Computed values

Mg3W2Al18 (1 1 0) in Fd-3m, No. 227, a half layer of Al termination above a half layer of MgW, 2 Al, 2 Al, a half layer of Al and Mg2WAl4
functional: r²SCAN
work function φ: 4.27 eV

La2Mg4RhIr (0 0 1) in Amm2, No. 38, a half layer of La termination above La and 2 Mg
functional: r²SCAN
work function φ: 2.64 eV

BaVN2 (0 1 0) in Cmce, No. 64, Ba termination above N
functional: r²SCAN
work function φ: 1.99 eV

Lu3Cu4Si4 (1 0 0) in Immm, No. 71, Lu3Cu4Si4 termination above Lu3Cu4Si4
functional: r²SCAN
work function φ: 4.24 eV

Fe5Al4Si (0 0 1) in P4/mmm, No. 123, Fe termination above Al, Fe, Al and Fe
functional: r²SCAN
work function φ: 4.30 eV

ScAuSi (10-11) in P-6m2, No. 187, Au termination above Sc
functional: r²SCAN
work function φ: 3.83 eV

BaV8O16 (0 1 0) in P-1, No. 2, a half layer of O termination above Ba
functional: r²SCAN
work function φ: 3.70 eV

CaCoSi in P4/nmm, (001) surface, ending in Ca over Si
functional: r2SCAN+rVV10
work function φ: 2.78 eV

HfZr5N3 in Cmmm, (110) surface, ending in N over Zr, Zr, N, Zr and Hf
functional: r²SCAN
work function φ: 3.50 eV

SrPt4Ag (1 1 0) in F-43m, No. 216, 2 Pt termination above SrPt2Ag
functional: r²SCAN
work function φ: 4.77 eV

Hf5N2 (3 3 1) in C2/c, No. 15, Hf5N2 termination above Hf5N2
functional: r²SCAN
work function φ: 3.26 eV

SrIn4 in C2/m, (001) surface, ending in In over In and In
functional: r²SCAN
work function φ: 4.20 eV

Y6MgIn5 (0 1 0) in Cmmm, No. 65, Y2In termination above In
functional: r²SCAN
work function φ: 3.62 eV

GdCu4In (1 0 0) in F-43m, No. 216, 2 Cu termination above In
functional: r²SCAN
work function φ: 4.15 eV

Al7C3N3 in P63mc, (0001) surface, ending in Al over C
functional: r²SCAN
work function φ: 3.81 eV

Na4AuTl (0 0 1) in Fmmm, No. 69, a half layer of Na termination above Tl
functional: r²SCAN
work function φ: 2.49 eV